r2SCAN gives fluorite-type ScH2 (Fm-3m) a permittivity at 633 nm (ε1) of 6.4 and a permittivity at 633 nm (ε2) of 8.5.

r2SCAN+rVV10 gives Cl6 H1 Pa1 (P-1) an energy above hull of 29 meV/atom, a cohesive energy of 3.88 eV/atom, a density of 3.51 g/cm³ and a formation energy with spin-orbit coupling of -1.758 eV/atom.